At the r2SCAN+U level, ZnMnTi2O6 (space group R3) shows a r2SCAN+U BTE phonon MFP at 50% thermal conductivity accumulation at 300 K of 38.4 nm and a four-phonon scattering fraction for heat-carrying modes at 300 K from the Boltzmann transport equation with r2SCAN+U of 10.4 %.